First-principles data

Cu3FeGaRh3O9 [P3m1] by r2SCAN+U -> non-collinear energy gain ΔE at fixed cell and atomic positions 0.0 meV per magnetic atom